- rhombohedral CaVO2 in R-3m, rhombohedral: r2SCAN meta-GGA net magnetization 0.00 μB/atom